r2SCAN-D4//ωB97X-D3(BJ) predicts that e + InCl3(THF) → InCl3⁻ + THF (dissociative attachment, gas phase) (thf: tetrahydrofuran) (remark: not checked against measurements) has a minimum energy thermochemically required for the reaction at 0 K of -1.37 eV.
r2SCAN-D4//ωB97X-D3(BJ) predicts that the gas-phase ion-pair formation e⁻ + CuMe → Cu⁺ + CH3⁻ + e⁻ (remark: not checked against measurements) has a minimum energy thermochemically required for the reaction at 0 K of 10.83 eV.
B2GP-PLYP-D3(BJ)//ωB97X-D3(BJ) gives the gas-phase dissociative ionization e⁻ + ZnEt(vinyl) → ZnEt + C2H3⁺ + 2 e⁻ (remark: not checked against measurements) a minimum energy thermochemically required for the reaction at 0 K of 11.95 eV.
PBE0-D3(BJ)//ωB97X-D3(BJ) gives the gas-phase dissociative electron attachment e⁻ + V(vinyl)Cl3 → VCl3 + C2H3⁻ (remark: not checked against measurements) a minimum energy thermochemically required for the reaction at 0 K of 1.55 eV.
B2GP-PLYP-D3(BJ)//ωB97X-D3(BJ) predicts that the gas-phase dissociative ionization e⁻ + TiCpMe2 → TiCpMe⁺ + CH3 + 2 e⁻ (remark: not checked against measurements) has a minimum energy thermochemically required for the reaction at 0 K of 8.67 eV.
B2GP-PLYP-D3(BJ)//ωB97X-D3(BJ) gives the gas-phase dissociative ionization e⁻ + InH3(PMe3) → InH2(PMe3) + H⁺ + 2 e⁻ (remark: not checked against measurements) a minimum energy thermochemically required for the reaction at 0 K of 16.62 eV.
ωB97M-V//ωB97X-D3(BJ) gives the gas-phase dissociative electron attachment e⁻ + InH2Me → InH2⁻ + CH3 (remark: not checked against measurements) a minimum energy thermochemically required for the reaction at 0 K of 1.40 eV.
PBE0-D3(BJ)//ωB97X-D3(BJ) gives the SiCl⁺ + CF3⁻ channel in the electron-impact ion-pair dissociation of gas-phase Si(CF3)Cl (remark: not checked against measurements) a minimum energy thermochemically required for the reaction at 0 K of 8.69 eV.
ωB97M-V//ωB97X-D3(BJ) predicts that the dissociative attachment of a free electron to AlClBr2 (gas phase, products AlBr2⁻ and Cl) (remark: not checked against measurements) has a minimum energy thermochemically required for the reaction at 0 K of 2.36 eV.
ωB97M-V//ωB97X-D3(BJ) gives the gas-phase ion-pair dissociation e⁻ + TiCl2(NH3) → TiCl(NH3)⁺ + Cl⁻ + e⁻ (remark: not checked against measurements) a minimum energy thermochemically required for the reaction at 0 K of 7.40 eV.
ωB97M-V//ωB97X-D3(BJ) predicts that the gas-phase DEA pathway from SnF4(AsH3) to F plus a SnF3(AsH3)⁻ ion consisting of weakly bound subunits (remark: not checked against measurements) has a minimum energy thermochemically required for the reaction at 0 K of 0.56 eV.
r2SCAN-D4//ωB97X-D3(BJ) predicts that the gas-phase dissociative ionization e⁻ + EtCp → C7H8 (SMILES CCC1=CC=C[C]1) + H⁺ + 2 e⁻ (parent molecule: ethylcyclopentadienyl radical) (remark: not checked against measurements) has a minimum energy thermochemically required for the reaction at 0 K of 18.30 eV.
B2GP-PLYP-D3(BJ)//ωB97X-D3(BJ) predicts that the gas-phase dissociative electron attachment e⁻ + GaCl2(SMe) → GaCl2⁻ + SMe (remark: not checked against measurements) has a minimum energy thermochemically required for the reaction at 0 K of 0.25 eV.
PBE0-D3(BJ)//ωB97X-D3(BJ) predicts that the OCH3⁺ (rearranged structure) + CF3⁻ ion-pair channel of electron collisions with CF3OCH3 in the gas phase (parent molecule: methyl trifluoromethyl ether) (remark: not checked against measurements) has a minimum energy thermochemically required for the reaction at 0 K of 10.08 eV.
B2GP-PLYP-D3(BJ)//ωB97X-D3(BJ) gives the gas-phase ion-pair dissociation e⁻ + CoCl2(PH3) → CoCl(PH3)⁺ + Cl⁻ + e⁻ (remark: not checked against measurements) a minimum energy thermochemically required for the reaction at 0 K of 7.47 eV.
B2GP-PLYP-D3(BJ)//ωB97X-D3(BJ) predicts that the gas-phase dissociative electron attachment e⁻ + MnMe(CO) → Mn(CO) + CH3⁻ (remark: not checked against measurements; spin-contaminated; a structure keeps a stray imaginary mode; a ligand is only loosely held, with no true bond) has a minimum energy thermochemically required for the reaction at 0 K of 1.75 eV.
r2SCAN-D4//ωB97X-D3(BJ) gives the gas-phase dissociative electron attachment e⁻ + imidazole → C3H3N2⁻ (SMILES C1=CN=C[N]1) + H (remark: not checked against measurements) a minimum energy thermochemically required for the reaction at 0 K of 1.52 eV.
PBE0-D3(BJ)//ωB97X-D3(BJ) predicts that the gas-phase ion-pair formation e⁻ + SiMe(OSiH3) → SiMe⁺ + SiH3O⁻ + e⁻ (remark: not checked against measurements) has a minimum energy thermochemically required for the reaction at 0 K of 9.21 eV.
ωB97M-V//ωB97X-D3(BJ) gives the gas-phase ion-pair dissociation e⁻ + HfBr2 → HfBr⁺ + Br⁻ + e⁻ (remark: not checked against measurements; spin-contaminated) a minimum energy thermochemically required for the reaction at 0 K of 8.22 eV.
B2GP-PLYP-D3(BJ)//ωB97X-D3(BJ) predicts that the gas-phase dissociative electron attachment e⁻ + As(NMe2) → As + NMe2⁻ (remark: not checked against measurements; a ground state's spin is unsure) has a minimum energy thermochemically required for the reaction at 0 K of 1.76 eV.
ωB97M-V//ωB97X-D3(BJ) gives dissociative electron capture by CaH to give Ca + H⁻ in the gas phase (remark: not checked against measurements) a minimum energy thermochemically required for the reaction at 0 K of 0.91 eV.
r2SCAN-D4//ωB97X-D3(BJ) predicts that dissociative electron attachment to gas-phase BF(OH2) yielding F⁻ and B(OH2) (remark: not checked against measurements; the neutral has a lower form) has a minimum energy thermochemically required for the reaction at 0 K of 4.13 eV.
ωB97M-V//ωB97X-D3(BJ) gives the gas-phase ion-pair formation e⁻ + PH(NHMe)2 → P(NHMe)2⁺ + H⁻ + e⁻ (remark: not checked against measurements) a minimum energy thermochemically required for the reaction at 0 K of 8.00 eV.
CCSD(T)//ωB97X-D3(BJ) predicts that the gas-phase dissociative electron attachment e⁻ + MgH(tBu) → MgH + tBu⁻ (remark: not checked against measurements) has a minimum energy thermochemically required for the reaction at 0 K of 2.15 eV.
r2SCAN-D4//ωB97X-D3(BJ) gives the gas-phase dissociative ionization e⁻ + ZnMe(SiMe3) → ZnMe⁺ + SiMe3 + 2 e⁻ (remark: not checked against measurements) a minimum energy thermochemically required for the reaction at 0 K of 10.17 eV.
ωB97M-V//ωB97X-D3(BJ) gives SiH3⁻ formation from Si3H8 by gas-phase DEA with loss of neutral Si2H5 (remark: not checked against measurements) a minimum energy thermochemically required for the reaction at 0 K of 1.78 eV.
CCSD(T)//ωB97X-D3(BJ) predicts that the gas-phase ion-pair formation e⁻ + GaCl(PH3) → GaCl⁻ + PH3⁺ + e⁻ (remark: not checked against measurements) has a minimum energy thermochemically required for the reaction at 0 K of 9.74 eV.
ωB97M-V//ωB97X-D3(BJ) gives the gas-phase ion-pair dissociation e⁻ + PtO(OH) → Pt(OH)⁺ + O⁻ + e⁻ (remark: not checked against measurements; unsure, as CCSD(T) disagrees) a minimum energy thermochemically required for the reaction at 0 K of 11.71 eV.
CCSD(T)//ωB97X-D3(BJ) predicts that the gas-phase dissociative ionization e⁻ + BMe2(NMe3) → BMe2⁺ + NMe3 + 2 e⁻ (remark: not checked against measurements) has a minimum energy thermochemically required for the reaction at 0 K of 7.20 eV.
r2SCAN-D4//ωB97X-D3(BJ) predicts that dissociative electron capture by gaseous W(CO)4 to form the W(CO)3⁻ anion and neutral CO (remark: not checked against measurements) has a minimum energy thermochemically required for the reaction at 0 K of 0.22 eV.
PBE0-D3(BJ)//ωB97X-D3(BJ) predicts that the gas-phase EI fragmentation pathway C2H5F + e⁻ → CH2FCH2 + H⁺ + 2e⁻ (parent molecule: fluoroethane) has a minimum energy thermochemically required for the reaction at 0 K of 17.84 eV.
B2GP-PLYP-D3(BJ)//ωB97X-D3(BJ) gives O⁻ formation via the gas-phase ion-pair process CoO + e → O⁻ + Co⁺ + e (remark: not checked against measurements; spin-contaminated) a minimum energy thermochemically required for the reaction at 0 K of 9.40 eV.